DFT results

formula & symmetry & functional & result \\
\hline
Pt₉CuSb₂ & P4/mmm, #123 & r2SCAN & average QTAIM charge of Pt -0.29 e; average QTAIM charge of Cu 0.45 e; average QTAIM charge of Sb 1.08 e \\
RbMnAsCl6 & P312 & r2SCAN+U+rVV10 & effective mass of electrons 2.10 m₀ \\
HgMnO3 & P-1 & r2SCAN+U & calculated direct band gap 1.67 eV; calculated band gap including spin-orbit coupling 1.56 eV \\
PbEr₂S₄ & Pnma, #62 & r2SCAN & average volume per atom 24.1 Å^3/atom \\
MnZrTe₃ & P2₁/m, #11 & r2SCAN+rVV10 & linear pressure coefficient of Eg -28.8 meV/GPa; calculated band-gap deformation potential dE_g/d ln V 1.53 eV; calculated direct band gap deformation potential ∂Eg,dir/∂ln V 0.53 eV; normalized volume derivative of the magnetic moment, (V/M)(dM/dV) 0.18; bulk modulus (K) 53.1 GPa \\
CsPbAsS₄ & P2₁, #4 & r2SCAN+rVV10 & average QTAIM charge of Cs 0.84 e; average QTAIM charge of Pb 1.14 e; average QTAIM charge of As 1.20 e; average QTAIM charge of S -0.79 e \\
Ba₈Ag₃Au₂ & Cmmm, #65 & r2SCAN & average volume per atom 40.1 Å^3/atom \\
MgGa12Al6 & R-3m & r2SCAN & bulk resistivity times mean free path along the axis where the product is largest 19.0 ×10⁻¹⁶ Ω m² \\